Calculated properties

MgCdSeTe (010) in Cc, 4.4 Å thin film / PBEsol / VBM depth below vacuum: 5.85 eV